Calculated properties

| Compound | Symmetry | Functional | Minimum optical phonon frequency ω_min at the Γ point (imaginary modes negative) [cm⁻¹] |
|---|---|---|---|
| Pt1 Y3 Zn2 | P3̄m1 | PET-OMAD-S (machine-learned potential) | 54.90 |
| Al5 Co6 Ti1 | Cmmm | MACE-MPA-0 (machine-learned potential) | 153.3 |
| In5 Sn6 | C2/m | DFT (r2SCAN) | 26.85 |
| NbNi2Si2 | I4/mmm | DFT-PBEsol | 161.2 |
| MgPdAu6 | I4/mmm | DFT-PBEsol | 54.53 |
| Al5 Cu1 Ni2 Ti2 | P4/mbm | MACE-MPA-0 (machine-learned potential) | 69.55 |
| Ti4Ta2C5 | C2/m | PET-OMAD-S (machine-learned potential) | 167.8 |
| Cr3 Fe1 | R3̄m | DFT (r2SCAN) | 165.9 |